Calculated properties

At the r2SCAN+rVV10 level, a loss peak (mostly the O-H stretch of hydrogen-bonded OH bonded to Si) in the infrared difference spectrum (after less before, reacting groups only, field normal to the surface, 20 cm-1 line width) of the step O-Ru(C5H5)* + H2O + H2O → O-Ru(OH)* + CpH + H2O (earlier: RuCp2 binds at O-H and loses Cp as CpH) on Q³ α-cristobalite SiO2(101) surface (4.9 SiOH nm⁻²) (cell area 1.6 nm²) (remark: not checked against measurements; the product may have lower forms) shows a decrease in IR intensity per cell (single-line equivalent, matched by peak height) of 19 km/mol.